Computed values

Within DLPNO-CCSD(T)/CBS//B3LYP-D4 plus ωB97M-V/SMD solvation with no outer waters and a literature proton hydration energy, the aqueous equilibrium C7H6N2 ⇌ C7H5N2⁻ + H⁺ (ligand, in any protonation state: benzimidazole) (remark: the same calculation in ωB97M-V/SMD missed its lab check; the method's mean absolute error on like measurements is 3.2 log units) is found to have a pKa (25 °C) of 16.3.
an isolated neutral Ge–In atom pair (lowest-energy electronic solution found, head-on encounter, energy as E_CM) was studied in scalar-relativistic Hartree-Fock (remark: not checked against measurements), where its minimum internuclear distance at a collision energy of 1000 eV equals 0.642 Å.
gaseous SeMe2 (name: dimethylselenium) was studied in ωB97M-V without VV10//ωB97X-D3(BJ) (remark: not checked against measurements), where its mean static electronic polarisability equals 8.41 Å^3.
Within RPA@PBEsol//r2SCAN+rVV10, H2O adsorbed on graphite(0001) (molecularly adsorbed at 0.77 per nm²) is found to have a ΔE_ads (negative means binding) of -0.09 eV.